DFT-HSE06 predicts that hexagonal BeS<sub>7</sub>Tm<sub>4</sub> (#173) has a mass density of 5.51 g/cm³ and an energy relative to competing phases of 79 meV atom⁻¹.
DFT-r2SCAN predicts that TiReO4 (C2/m) has a mass density of 7.75 g/cm³, an energy relative to competing phases of 44 meV atom⁻¹ and a cohesive energy of 6.37 eV/atom.
r2SCAN+rVV10 predicts that orthorhombic BrCoSe (#59) has a mass density of 5.76 g/cm³, an energy relative to competing phases of 96 meV atom⁻¹, a cohesive energy of 3.46 eV/atom and a N(E<sub>F</sub>) of 0.18 per eV per atom.
DFT-PBE gives rhombohedral Be<sub>2</sub>Co<sub>7</sub>Hf<sub>3</sub> (#166) a mass density of 10.78 g/cm³, an energy relative to competing phases of -25 meV atom⁻¹, a cohesive energy of 5.52 eV/atom and a N(E<sub>F</sub>) of 1.08 per eV per atom.
r2SCAN+U gives KMnOF<sub>3</sub> (Pmmm) a mass density of 3.37 g/cm³ and an energy relative to competing phases of 192 meV atom⁻¹.
DFT-PBE predicts that monoclinic BiNaS<sub>2</sub> (#15) has a mass density of 4.99 g/cm³, an energy relative to competing phases of 23 meV atom⁻¹ and a cohesive energy of 3.17 eV/atom.
r2SCAN+rVV10 gives hexagonal K<sub>3</sub>SeTe<sub>2</sub> (#189) a mass density of 3.19 g/cm³, an energy relative to competing phases of 29 meV atom⁻¹ and a cohesive energy of 2.77 eV/atom.
DFT-r2SCAN predicts that tetragonal HgTi (#129) has a mass density of 10.86 g/cm³, a cohesive energy of 2.61 eV/atom and a N(E<sub>F</sub>) of 0.71 per eV per atom.
r2SCAN+rVV10 predicts that spinel Lu<sub>2</sub>MgSe<sub>4</sub> has a mass density of 6.18 g/cm³, an energy relative to competing phases of -2 meV atom⁻¹ and a cohesive energy of 5.03 eV/atom.
DFT-r2SCAN gives Sc2O2Se (P-3m1) a mass density of 4.66 g/cm³, an energy relative to competing phases of 11 meV atom⁻¹ and a cohesive energy of 6.47 eV/atom.
DFT-r2SCAN predicts that orthorhombic CaPbPd (#62) has a mass density of 8.22 g/cm³, an energy relative to competing phases of -43 meV atom⁻¹, a cohesive energy of 3.70 eV/atom and a N(E<sub>F</sub>) of 0.42 per eV per atom.
DFT-r2SCAN predicts that tetragonal ordered Sr<sub>0.5</sub>Ca<sub>0.5</sub>F<sub>2</sub> (#123) has a mass density of 3.81 g/cm³, an energy relative to competing phases of 16 meV atom⁻¹ and a cohesive energy of 5.46 eV/atom.